First-principles data

Hf4Ga2CN in P-3m1, on the lattice of Ti4Ga2CN; PBEsol; room-temperature resistivity 17.5 micro-ohm cm